ordered Mg$_{0.5}$Zn$_{0.5}$O [No. 65] | GGA-PBE | static dielectric constant 7
TaGeSi [No. 153] | GGA-PBEsol | density of states within about 0.2 eV of the Fermi level 0.386 states/eV per atom